Relaxed structures from a DFT study of Sn on Zn's site at the threading edge (a-type) dislocation in ZnO (P63mc)

They can include metastable forms and reference structures, such as a clean host or a free molecule. Learned potentials proposed many of the starting structures, and made any amorphous part.

The defect in the perfect supercell (O336SnZn335, charge +2), relaxed in r2SCAN:
672
Lattice="17.7938 -19.6126 0 21.0291 19.6126 0 0 0 10.4225" pbc="T T T"
Sn 17.794 -17.745 0.03
Zn 22.679 -14.924 0.018
Zn 14.541 -12.105 0.01
Zn 17.795 -12.096 0.025
Zn 21.049 -12.104 0.009
Zn 4.892 -0.956 0.026
Zn 33.931 -0.957 0.025
Zn 6.512 1.867 0.009
Zn 32.311 1.866 0.009
Zn 33.939 4.687 0.018
Zn 17.772 15.841 0.009
Zn 21.029 15.84 0.018
Zn 24.286 15.842 0.01
Zn 16.091 -14.85 0.071
Zn 19.497 -14.85 0.071
Zn 1.655 -1.055 0.071
Zn 37.167 -1.055 0.071
Zn 3.359 1.896 0.071
Zn 35.465 1.895 0.071
O 16.176 -3.735 1.949
O 19.412 -3.735 1.948
O 22.648 -3.735 1.947
O 14.558 -0.933 1.948
O 17.794 -0.933 1.944
O 21.03 -0.933 1.943
O 24.265 -0.932 1.947
O 16.177 1.869 1.944
O 19.412 1.869 1.942
O 22.647 1.869 1.944
O 14.559 4.671 1.946
O 17.794 4.671 1.943
O 21.03 4.671 1.944
O 24.265 4.671 1.948
O 12.941 7.472 1.95
O 16.177 7.472 1.947
O 19.412 7.473 1.947
O 22.647 7.473 1.949
O 17.794 -17.745 2.017
O 16.184 -14.956 2.026
O 19.404 -14.956 2.026
O 22.64 -14.946 1.992
O 11.325 -12.143 1.972
O 14.56 -12.146 1.986
O 17.794 -12.149 1.999
O 21.028 -12.146 1.985
O 24.263 -12.143 1.97
O 9.706 -9.34 1.961
O 12.94 -9.341 1.967
O 16.176 -9.343 1.971
O 19.412 -9.343 1.97
O 22.648 -9.341 1.963
O 25.882 -9.34 1.956
O 8.087 -6.537 1.962
O 11.322 -6.537 1.959
O 14.558 -6.538 1.958
O 17.794 -6.539 1.957
O 21.03 -6.538 1.955
O 24.266 -6.537 1.952
O 27.501 -6.537 1.952
O 30.737 -6.537 1.956
O 6.467 -3.734 1.973
O 9.704 -3.734 1.961
O 12.94 -3.735 1.953
O 25.884 -3.735 1.95
O 29.12 -3.734 1.957
O 32.356 -3.734 1.97
O 1.61 -0.921 2.026
O 4.846 -0.93 1.999
O 8.085 -0.932 1.972
O 11.322 -0.932 1.956
O 27.501 -0.932 1.955
O 30.739 -0.932 1.97
O 33.977 -0.93 1.998
O 37.213 -0.921 2.026
O 3.22 1.868 2.026
O 6.465 1.87 1.985
O 9.704 1.87 1.963
O 12.941 1.869 1.95
O 25.883 1.87 1.95
O 29.119 1.87 1.963
O 32.358 1.87 1.985
O 35.603 1.868 2.026
O 8.085 4.67 1.969
O 11.322 4.67 1.954
O 27.501 4.671 1.956
O 30.738 4.67 1.971
O 33.977 4.666 1.993
O 9.705 7.471 1.957
O 25.883 7.472 1.953
O 29.118 7.471 1.96
O 11.324 10.273 1.952
O 14.56 10.273 1.952
O 17.795 10.274 1.954
O 21.03 10.275 1.956
O 24.264 10.274 1.957
O 27.499 10.273 1.958
O 16.178 13.076 1.963
O 19.413 13.078 1.969
O 22.646 13.078 1.97
O 25.88 13.076 1.967
O 17.799 15.88 1.985
O 21.029 15.884 1.992
O 24.26 15.88 1.986
Zn 12.929 -13.064 2.615
Zn 22.66 -13.063 2.614
Zn 16.168 -13.042 2.64
Zn 19.421 -13.042 2.639
Zn 11.318 -10.267 2.594
Zn 14.554 -10.258 2.603
Zn 17.795 -10.253 2.608
Zn 21.036 -10.257 2.601
Zn 24.271 -10.265 2.591
Zn 27.503 -10.271 2.583
Zn 9.707 -7.471 2.588
Zn 12.94 -7.464 2.588
Zn 16.176 -7.46 2.589
Zn 19.414 -7.46 2.587
Zn 22.65 -7.463 2.584
Zn 25.883 -7.468 2.581
Zn 29.116 -7.473 2.581
Zn 4.862 -4.682 2.604
Zn 8.095 -4.674 2.592
Zn 11.328 -4.667 2.584
Zn 14.561 -4.664 2.58
Zn 17.796 -4.662 2.578
Zn 21.03 -4.663 2.577
Zn 24.264 -4.666 2.577
Zn 27.496 -4.67 2.58
Zn 30.727 -4.676 2.588
Zn 3.259 -1.892 2.64
Zn 6.487 -1.877 2.609
Zn 9.716 -1.869 2.59
Zn 12.947 -1.865 2.579
Zn 16.179 -1.864 2.574
Zn 19.412 -1.864 2.572
Zn 22.645 -1.865 2.573
Zn 25.877 -1.867 2.577
Zn 29.107 -1.871 2.588
Zn 32.335 -1.878 2.608
Zn 35.564 -1.892 2.639
Zn 4.886 0.926 2.64
Zn 8.105 0.933 2.602
Zn 11.333 0.935 2.584
Zn 14.564 0.936 2.574
Zn 17.796 0.936 2.57
Zn 21.028 0.936 2.57
Zn 24.26 0.935 2.574
Zn 27.49 0.934 2.583
Zn 30.718 0.932 2.601
Zn 33.937 0.925 2.639
Zn 6.488 3.742 2.614
Zn 9.717 3.739 2.59
Zn 12.947 3.737 2.578
Zn 16.179 3.736 2.572
Zn 19.412 3.736 2.57
Zn 22.644 3.736 2.572
Zn 25.876 3.736 2.579
Zn 29.107 3.737 2.591
Zn 32.336 3.741 2.615
Zn 8.098 6.543 2.594
Zn 11.329 6.539 2.581
Zn 14.561 6.537 2.575
Zn 17.794 6.535 2.573
Zn 21.028 6.535 2.574
Zn 24.261 6.536 2.577
Zn 27.494 6.538 2.584
Zn 30.726 6.542 2.596
Zn 12.942 9.337 2.579
Zn 16.176 9.334 2.579
Zn 19.411 9.333 2.58
Zn 22.646 9.333 2.582
Zn 25.881 9.335 2.584
Zn 29.114 9.339 2.588
Zn 14.555 12.134 2.584
Zn 17.791 12.131 2.59
Zn 21.029 12.13 2.594
Zn 24.266 12.131 2.593
Zn 27.502 12.136 2.589
Zn 16.166 14.929 2.601
Zn 19.408 14.925 2.614
Zn 22.65 14.926 2.615
Zn 14.535 -15.863 2.661
Zn 21.054 -15.862 2.66
Zn 17.794 -15.787 2.738
Zn 1.696 0.889 2.738
Zn 37.127 0.889 2.738
Zn 21.029 17.716 2.66
O 19.412 -1.866 4.55
O 17.794 0.936 4.548
O 21.029 0.936 4.548
O 16.176 3.737 4.55
O 19.412 3.738 4.548
O 14.56 -15.878 4.63
O 21.028 -15.878 4.629
O 12.945 -13.077 4.592
O 16.179 -13.077 4.612
O 19.41 -13.077 4.611
O 22.643 -13.077 4.59
O 11.327 -10.274 4.572
O 14.561 -10.272 4.58
O 17.794 -10.272 4.584
O 21.027 -10.272 4.578
O 24.262 -10.274 4.568
O 27.497 -10.274 4.56
O 9.709 -7.472 4.565
O 12.943 -7.47 4.565
O 16.177 -7.47 4.566
O 19.411 -7.469 4.565
O 22.645 -7.47 4.561
O 25.88 -7.472 4.558
O 29.115 -7.472 4.558
O 4.855 -4.669 4.58
O 8.091 -4.67 4.569
O 11.326 -4.669 4.562
O 14.56 -4.668 4.558
O 17.794 -4.667 4.556
O 21.029 -4.668 4.554
O 24.263 -4.669 4.554
O 27.498 -4.67 4.558
O 30.733 -4.67 4.566
O 3.235 -1.866 4.612
O 6.472 -1.868 4.585
O 9.707 -1.868 4.567
O 12.942 -1.867 4.557
O 16.177 -1.866 4.551
O 22.646 -1.866 4.55
O 25.881 -1.867 4.555
O 29.116 -1.869 4.565
O 32.351 -1.869 4.584
O 35.588 -1.866 4.611
O 4.851 0.933 4.612
O 8.088 0.933 4.578
O 11.324 0.934 4.561
O 14.559 0.935 4.552
O 24.264 0.935 4.552
O 27.499 0.934 4.561
O 30.735 0.932 4.578
O 33.973 0.933 4.611
O 6.467 3.734 4.59
O 9.704 3.735 4.568
O 12.94 3.736 4.555
O 22.647 3.738 4.55
O 25.883 3.737 4.556
O 29.119 3.735 4.568
O 32.356 3.734 4.591
O 8.085 6.536 4.571
O 11.321 6.537 4.559
O 14.557 6.538 4.553
O 17.794 6.54 4.551
O 21.03 6.54 4.552
O 24.266 6.539 4.555
O 27.502 6.538 4.562
O 30.739 6.536 4.574
O 12.939 9.339 4.556
O 16.175 9.341 4.556
O 19.412 9.342 4.558
O 22.648 9.342 4.56
O 25.884 9.34 4.561
O 29.121 9.339 4.565
O 14.556 12.141 4.562
O 17.793 12.143 4.568
O 21.03 12.145 4.571
O 24.266 12.143 4.57
O 27.503 12.141 4.567
O 16.174 14.944 4.578
O 19.412 14.947 4.59
O 22.647 14.946 4.591
O 21.029 17.746 4.63
O 17.794 -15.888 4.684
O 1.609 0.939 4.684
O 37.215 0.939 4.684
Zn 22.672 -14.928 5.233
Zn 11.313 -12.133 5.206
Zn 14.546 -12.122 5.221
Zn 17.795 -12.117 5.229
Zn 21.043 -12.121 5.22
Zn 24.276 -12.131 5.204
Zn 9.704 -9.337 5.194
Zn 12.937 -9.329 5.199
Zn 16.175 -9.323 5.204
Zn 19.415 -9.322 5.203
Zn 22.653 -9.327 5.196
Zn 25.886 -9.334 5.189
Zn 8.093 -6.541 5.194
Zn 11.325 -6.534 5.191
Zn 14.559 -6.528 5.191
Zn 17.795 -6.526 5.189
Zn 21.031 -6.527 5.187
Zn 24.265 -6.532 5.185
Zn 27.497 -6.537 5.185
Zn 30.729 -6.543 5.189
Zn 6.482 -3.745 5.206
Zn 9.714 -3.737 5.194
Zn 12.946 -3.732 5.186
Zn 16.179 -3.729 5.182
Zn 19.413 -3.728 5.18
Zn 22.646 -3.73 5.18
Zn 25.878 -3.734 5.183
Zn 29.109 -3.739 5.19
Zn 32.34 -3.746 5.203
Zn 4.873 -0.945 5.23
Zn 8.104 -0.937 5.204
Zn 11.333 -0.933 5.189
Zn 14.564 -0.931 5.181
Zn 17.796 -0.93 5.177
Zn 21.028 -0.93 5.176
Zn 24.26 -0.932 5.179
Zn 27.491 -0.935 5.187
Zn 30.719 -0.939 5.203
Zn 33.949 -0.946 5.229
Zn 6.495 1.871 5.22
Zn 9.72 1.869 5.196
Zn 12.949 1.87 5.183
Zn 16.18 1.87 5.177
Zn 19.412 1.87 5.175
Zn 22.644 1.87 5.177
Zn 25.875 1.869 5.183
Zn 29.103 1.868 5.196
Zn 32.328 1.869 5.22
Zn 8.103 4.675 5.203
Zn 11.331 4.671 5.188
Zn 14.562 4.67 5.18
Zn 17.795 4.67 5.177
Zn 21.028 4.669 5.177
Zn 24.261 4.669 5.181
Zn 27.492 4.67 5.189
Zn 30.721 4.673 5.205
Zn 33.945 4.684 5.234
Zn 9.712 7.474 5.191
Zn 12.944 7.47 5.183
Zn 16.177 7.468 5.18
Zn 19.411 7.468 5.181
Zn 22.645 7.468 5.183
Zn 25.879 7.469 5.186
Zn 29.112 7.473 5.194
Zn 11.323 10.272 5.185
Zn 14.557 10.268 5.185
Zn 17.792 10.265 5.188
Zn 21.029 10.265 5.19
Zn 24.265 10.266 5.191
Zn 27.5 10.269 5.191
Zn 16.17 13.063 5.196
Zn 19.408 13.059 5.203
Zn 22.649 13.06 5.205
Zn 25.887 13.064 5.199
Zn 21.029 15.847 5.234
Zn 17.783 15.854 5.22
Zn 24.274 15.855 5.221
Zn 17.794 -17.745 5.32
Zn 16.148 -14.916 5.261
Zn 19.441 -14.915 5.261
Zn 1.627 -0.973 5.261
Zn 37.196 -0.973 5.261
Zn 3.274 1.88 5.261
Zn 35.549 1.879 5.261
O 16.162 -14.932 7.245
O 19.426 -14.932 7.245
O 22.651 -14.94 7.211
O 11.321 -12.14 7.184
O 14.552 -12.136 7.199
O 17.794 -12.138 7.207
O 21.036 -12.135 7.197
O 24.267 -12.139 7.182
O 9.704 -9.339 7.172
O 12.937 -9.336 7.177
O 16.175 -9.337 7.182
O 19.413 -9.337 7.181
O 22.651 -9.336 7.173
O 25.884 -9.338 7.167
O 8.087 -6.538 7.172
O 11.322 -6.536 7.169
O 14.558 -6.536 7.168
O 17.794 -6.536 7.167
O 21.031 -6.536 7.165
O 24.267 -6.536 7.163
O 27.501 -6.537 7.163
O 30.735 -6.539 7.167
O 6.471 -3.737 7.183
O 9.705 -3.735 7.171
O 12.941 -3.734 7.164
O 16.176 -3.734 7.16
O 19.412 -3.734 7.158
O 22.648 -3.734 7.158
O 25.883 -3.734 7.161
O 29.118 -3.736 7.168
O 32.352 -3.737 7.181
O 1.62 -0.951 7.245
O 37.204 -0.952 7.245
O 4.855 -0.935 7.207
O 8.089 -0.933 7.182
O 11.324 -0.932 7.167
O 14.559 -0.932 7.159
O 17.794 -0.932 7.155
O 21.03 -0.932 7.154
O 24.265 -0.932 7.157
O 27.499 -0.932 7.165
O 30.734 -0.933 7.18
O 33.968 -0.935 7.206
O 3.251 1.875 7.245
O 6.478 1.871 7.198
O 9.71 1.87 7.173
O 12.943 1.87 7.161
O 16.177 1.869 7.155
O 19.412 1.869 7.153
O 22.646 1.87 7.155
O 25.88 1.87 7.161
O 29.113 1.87 7.173
O 32.345 1.871 7.198
O 35.572 1.875 7.245
O 8.091 4.672 7.181
O 11.325 4.671 7.166
O 14.56 4.671 7.157
O 17.795 4.671 7.154
O 21.029 4.671 7.155
O 24.264 4.671 7.159
O 27.498 4.671 7.167
O 30.733 4.671 7.183
O 33.966 4.672 7.212
O 9.707 7.472 7.168
O 12.942 7.471 7.161
O 16.177 7.471 7.158
O 19.412 7.472 7.159
O 22.647 7.472 7.16
O 25.882 7.471 7.164
O 29.116 7.471 7.172
O 11.324 10.273 7.163
O 14.559 10.271 7.163
O 17.794 10.272 7.166
O 21.029 10.272 7.168
O 24.264 10.272 7.169
O 27.499 10.271 7.169
O 16.176 13.071 7.173
O 19.412 13.072 7.181
O 22.647 13.072 7.183
O 25.882 13.07 7.177
O 17.793 15.868 7.197
O 21.029 15.871 7.212
O 24.266 15.868 7.199
O 17.794 -17.745 7.353
Zn 17.794 -15.812 7.773
Zn 12.926 -13.058 7.824
Zn 22.663 -13.056 7.822
Zn 16.166 -13.03 7.834
Zn 19.423 -13.03 7.834
Zn 11.317 -10.264 7.805
Zn 24.272 -10.262 7.801
Zn 27.504 -10.27 7.794
Zn 14.552 -10.25 7.811
Zn 17.795 -10.246 7.816
Zn 21.038 -10.249 7.809
Zn 9.707 -7.47 7.798
Zn 12.94 -7.461 7.798
Zn 16.177 -7.456 7.799
Zn 19.414 -7.456 7.798
Zn 22.651 -7.459 7.794
Zn 25.883 -7.467 7.792
Zn 29.115 -7.474 7.792
Zn 4.868 -4.688 7.812
Zn 8.098 -4.676 7.803
Zn 11.329 -4.667 7.795
Zn 14.562 -4.662 7.791
Zn 17.796 -4.66 7.789
Zn 21.03 -4.661 7.788
Zn 24.263 -4.665 7.788
Zn 27.494 -4.67 7.791
Zn 30.724 -4.678 7.799
Zn 3.269 -1.9 7.835
Zn 6.493 -1.88 7.817
Zn 9.719 -1.87 7.8
Zn 12.948 -1.865 7.79
Zn 16.18 -1.863 7.785
Zn 19.412 -1.863 7.783
Zn 22.645 -1.864 7.784
Zn 25.875 -1.867 7.788
Zn 29.104 -1.872 7.798
Zn 32.33 -1.881 7.815
Zn 35.554 -1.9 7.834
Zn 1.674 0.902 7.773
Zn 4.897 0.922 7.834
Zn 8.113 0.931 7.81
Zn 11.337 0.935 7.794
Zn 14.565 0.936 7.785
Zn 17.796 0.936 7.782
Zn 21.028 0.936 7.781
Zn 24.259 0.935 7.785
Zn 27.487 0.933 7.794
Zn 30.71 0.929 7.809
Zn 33.925 0.921 7.834
Zn 37.149 0.901 7.773
Zn 6.495 3.741 7.822
Zn 9.72 3.738 7.801
Zn 12.949 3.737 7.789
Zn 16.18 3.736 7.783
Zn 19.412 3.736 7.782
Zn 22.644 3.735 7.784
Zn 25.875 3.736 7.79
Zn 29.103 3.737 7.802
Zn 32.329 3.74 7.823
Zn 8.1 6.544 7.804
Zn 11.33 6.539 7.792
Zn 14.562 6.536 7.786
Zn 17.794 6.535 7.785
Zn 21.028 6.534 7.786
Zn 24.261 6.535 7.789
Zn 27.493 6.537 7.795
Zn 30.724 6.542 7.807
Zn 12.941 9.336 7.79
Zn 16.175 9.333 7.79
Zn 19.41 9.332 7.792
Zn 22.646 9.332 7.793
Zn 25.881 9.334 7.795
Zn 29.114 9.339 7.799
Zn 14.552 12.132 7.795
Zn 17.789 12.128 7.801
Zn 21.028 12.127 7.805
Zn 24.268 12.129 7.803
Zn 27.504 12.133 7.8
Zn 16.16 14.924 7.809
Zn 19.404 14.919 7.822
Zn 22.654 14.92 7.823
Zn 14.528 -15.859 7.855
Zn 21.06 -15.859 7.854
Zn 21.029 17.709 7.855
O 14.574 -15.886 9.84
O 21.014 -15.886 9.84
O 12.951 -13.077 9.803
O 16.183 -13.056 9.816
O 19.406 -13.056 9.815
O 22.638 -13.077 9.801
O 11.329 -10.275 9.783
O 14.561 -10.263 9.79
O 17.794 -10.261 9.794
O 21.028 -10.263 9.788
O 24.26 -10.274 9.78
O 27.495 -10.276 9.772
O 9.71 -7.474 9.777
O 12.943 -7.468 9.776
O 16.177 -7.464 9.777
O 19.412 -7.464 9.776
O 22.646 -7.467 9.772
O 25.879 -7.473 9.77
O 29.113 -7.474 9.77
O 4.863 -4.674 9.79
O 8.095 -4.673 9.78
O 11.327 -4.669 9.773
O 14.561 -4.666 9.769
O 17.795 -4.665 9.767
O 21.029 -4.666 9.765
O 24.263 -4.668 9.766
O 27.495 -4.672 9.769
O 30.728 -4.674 9.777
O 3.256 -1.873 9.816
O 6.482 -1.874 9.795
O 9.712 -1.87 9.778
O 12.944 -1.867 9.768
O 16.178 -1.865 9.763
O 19.412 -1.865 9.761
O 22.646 -1.866 9.762
O 25.879 -1.868 9.766
O 29.111 -1.871 9.776
O 32.341 -1.874 9.793
O 35.568 -1.873 9.815
O 4.867 0.919 9.815
O 8.097 0.928 9.788
O 11.327 0.933 9.772
O 14.56 0.935 9.763
O 17.795 0.936 9.759
O 21.029 0.936 9.759
O 24.263 0.935 9.763
O 27.496 0.933 9.772
O 30.727 0.928 9.788
O 33.956 0.919 9.815
O 6.465 3.729 9.801
O 9.703 3.734 9.779
O 12.94 3.737 9.767
O 16.176 3.738 9.761
O 19.412 3.738 9.759
O 22.647 3.738 9.761
O 25.883 3.737 9.768
O 29.12 3.734 9.78
O 32.359 3.729 9.802
O 8.082 6.534 9.783
O 11.32 6.536 9.771
O 14.557 6.539 9.764
O 17.794 6.54 9.763
O 21.03 6.54 9.763
O 24.266 6.54 9.767
O 27.503 6.537 9.773
O 30.741 6.534 9.785
O 12.938 9.338 9.768
O 16.175 9.341 9.768
O 19.412 9.343 9.77
O 22.648 9.343 9.771
O 25.884 9.34 9.773
O 29.122 9.337 9.777
O 14.554 12.139 9.773
O 17.793 12.144 9.779
O 21.03 12.147 9.783
O 24.266 12.144 9.782
O 27.505 12.138 9.778
O 16.166 14.938 9.788
O 19.409 14.951 9.802
O 22.65 14.951 9.803
O 21.029 17.762 9.84
O 17.794 -15.867 9.854
O 1.626 0.929 9.854
O 37.197 0.928 9.854
Zn 11.314 -12.133 10.418
Zn 24.275 -12.131 10.415
Zn 9.705 -9.338 10.406
Zn 12.935 -9.324 10.412
Zn 16.174 -9.315 10.417
Zn 19.416 -9.315 10.416
Zn 22.655 -9.322 10.409
Zn 25.885 -9.335 10.401
Zn 8.095 -6.544 10.406
Zn 11.325 -6.533 10.403
Zn 14.559 -6.526 10.402
Zn 17.796 -6.522 10.402
Zn 21.032 -6.525 10.399
Zn 24.266 -6.53 10.397
Zn 27.496 -6.539 10.397
Zn 30.727 -6.546 10.401
Zn 32.334 -3.751 10.416
Zn 6.489 -3.75 10.418
Zn 9.717 -3.738 10.406
Zn 12.947 -3.731 10.398
Zn 16.179 -3.728 10.394
Zn 19.413 -3.727 10.392
Zn 22.646 -3.729 10.392
Zn 25.877 -3.734 10.395
Zn 29.106 -3.741 10.402
Zn 8.111 -0.94 10.417
Zn 11.336 -0.933 10.401
Zn 14.565 -0.93 10.393
Zn 17.796 -0.929 10.389
Zn 21.028 -0.929 10.388
Zn 24.259 -0.931 10.391
Zn 27.488 -0.935 10.399
Zn 30.712 -0.942 10.415
Zn 9.725 1.869 10.409
Zn 12.951 1.87 10.395
Zn 16.18 1.871 10.389
Zn 19.412 1.871 10.387
Zn 22.643 1.87 10.389
Zn 25.873 1.869 10.395
Zn 29.098 1.868 10.408
Zn 8.103 4.674 10.415
Zn 11.331 4.671 10.399
Zn 14.562 4.67 10.391
Zn 17.795 4.67 10.388
Zn 21.028 4.67 10.388
Zn 24.261 4.67 10.392
Zn 27.492 4.67 10.401
Zn 30.721 4.672 10.416
Zn 9.71 7.473 10.402
Zn 12.943 7.47 10.395
Zn 16.177 7.468 10.392
Zn 19.411 7.469 10.392
Zn 22.645 7.469 10.394
Zn 25.88 7.469 10.398
Zn 29.113 7.471 10.405
Zn 11.322 10.271 10.397
Zn 14.556 10.265 10.397
Zn 17.792 10.265 10.399
Zn 21.029 10.266 10.401
Zn 24.265 10.266 10.402
Zn 27.501 10.267 10.403
Zn 16.167 13.058 10.408
Zn 19.408 13.06 10.415
Zn 22.65 13.06 10.416
Zn 25.89 13.059 10.412
